amorphous InGaZnO4 generated with a cooling rate of 270 K/ps, Zn atom (bonded to 5 O at 1.99 to 2.20 Å), defect-free, melt-quenched sample 7 / r2SCAN (remark: such values missed their lab check; a learned potential made the glass) / nuclear quadrupole coupling constant C_Q of ⁶⁷Zn: 22.2 MHz / EFG asymmetry parameter η: 0.51